| compound | space group | method | result |
|---|---|---|---|
| hexagonal Zr5NiSn3 | #193 | r²SCAN | density of states at the Fermi level with spin-orbit coupling 0.89 per eV per atom |
| orthorhombic RuIrGe2 | #26 | r²SCAN | density of states at the Fermi level with spin-orbit coupling 0.31 per eV per atom |
| monoclinic Au2PuCl6 | #15 | r²SCAN+rVV10 | density of states at the Fermi level with spin-orbit coupling 0.50 per eV per atom |
| C36 Laves phase HfFe2 | - | r²SCAN | density of states at the Fermi level with spin-orbit coupling 0.52 per eV per atom; E_coh (SOC) 5.33 eV/atom |
| Ba4Au2Bi5 | P2/m | r²SCAN+rVV10 | density of states at the Fermi level with spin-orbit coupling 0.37 per eV per atom |
| HfPt2Zn | Fm-3m | r²SCAN | density of states at the Fermi level with spin-orbit coupling 0.44 per eV per atom; E_coh (SOC) 5.35 eV/atom |
| trigonal Hf3AuCN | #164 | r²SCAN | density of states at the Fermi level with spin-orbit coupling 0.28 per eV per atom |
| hexagonal ReIr | #187 | r²SCAN | density of states at the Fermi level with spin-orbit coupling 0.63 per eV per atom |
| trigonal Pd2TeSe6 | #162 | r²SCAN+rVV10 | density of states at the Fermi level with spin-orbit coupling 0.41 per eV per atom |
| Ti2VAuN | P4/mmm | r²SCAN | density of states at the Fermi level with spin-orbit coupling 0.49 per eV per atom |
| tetragonal Y4Bi3Te | #139 | r²SCAN+rVV10 | density of states at the Fermi level with spin-orbit coupling 0.27 per eV per atom |
| hexagonal Zr2NiSb2 | #194 | r²SCAN | density of states at the Fermi level with spin-orbit coupling 0.22 per eV per atom |
| tetragonal Pd12In3Bi | #123 | r²SCAN | density of states at the Fermi level with spin-orbit coupling 0.62 per eV per atom |
| HfZrTiNi2Pd2As4 | Pm | r²SCAN | density of states at the Fermi level with spin-orbit coupling 0.13 per eV per atom |
| tetragonal Ca5Pd2Au | #140 | r²SCAN | density of states at the Fermi level with spin-orbit coupling 0.56 per eV per atom |
| triclinic Ta2Nb4Mo | #2 | r²SCAN | density of states at the Fermi level with spin-orbit coupling 1.17 per eV per atom |
| trigonal Sc2NiPt3Ga2 | #156 | r²SCAN | density of states at the Fermi level with spin-orbit coupling 0.58 per eV per atom |
| monoclinic K2Cu2AuI6 | #12 | r²SCAN+rVV10 | density of states at the Fermi level with spin-orbit coupling 0.22 per eV per atom |
| monoclinic Rh4Sn3P | #6 | r²SCAN | density of states at the Fermi level with spin-orbit coupling 0.45 per eV per atom |
| HfPdCu4 | F-43m | r²SCAN | density of states at the Fermi level with spin-orbit coupling 0.36 per eV per atom |
| tetragonal FeAuZn6 | #123 | r²SCAN | density of states at the Fermi level with spin-orbit coupling 0.37 per eV per atom |
| Cs4KHg3F12 | Im-3m | r²SCAN | density of states at the Fermi level with spin-orbit coupling 0.31 per eV per atom |
| orthorhombic Ta2Ru5P | #55 | r²SCAN | density of states at the Fermi level with spin-orbit coupling 0.33 per eV per atom; E_coh (SOC) 6.60 eV/atom |
| hexagonal LaCuSb | #187 | r²SCAN | density of states at the Fermi level with spin-orbit coupling 0.73 per eV per atom |